Computed values

melt-quenched amorphous InGaZnO4 (quench rate 270 K/ps), O atom (bonded to 1 In and 2 Zn; to 1 In, 1 Ga and 2 Zn without the defect; 2.54 Å from the defect) at an O vacancy (charge 0; the missing O was bonded to 2 In, 1 Ga and 1 Zn; nearest metals Ga at 1.5 Å, Zn at 2.2 Å, In at 2.3 Å, In at 2.8 Å and Ga at 3.3 Å) | LAK on r2SCAN geometries (remark: such values missed their lab check; a learned potential made the glass) | quadrupole coupling C_Q of ¹⁷O -3.67 MHz
a-In–Ga–Zn–O with cation ratio In:Ga:Zn = 2:1:1, O atom (bonded to 2 In and 1 Ga; to 3 In and 1 Ga without the defect; 3.51 Å from the defect) at interstitial H (charge +1; as a hydroxyl; nearest metals Ga at 2.3 Å, In at 2.4 Å, Ga at 2.5 Å, Ga at 2.8 Å and In at 3.0 Å) | HSE06 on r2SCAN geometries (remark: such values missed their lab check; a learned potential made the glass) | quadrupole coupling C_Q of ¹⁷O -3.76 MHz
indium gallium oxide (amorphous, 3 In per 1 Ga), O atom (bonded to 4 In at 2.12 to 2.25 Å), defect-free, quenched sample 1 | LAK on r2SCAN geometries (remark: such values missed their lab check; a learned potential made the glass) | quadrupole coupling C_Q of ¹⁷O 1.43 MHz
a-In–Ga–Zn–O with cation ratio In:Ga:Zn = 5:1:3, O atom (bonded to 2 In and 2 Zn; 3.83 Å from the defect) at interstitial H (charge +1; as a hydroxyl; nearest metals Zn at 2.3 Å, In at 2.6 Å, In at 2.7 Å, In at 2.8 Å and In at 2.9 Å) | r2SCAN (remark: such values missed their lab check; a learned potential made the glass) | quadrupole coupling C_Q of ¹⁷O 2.86 MHz | field-gradient asymmetry η 0.87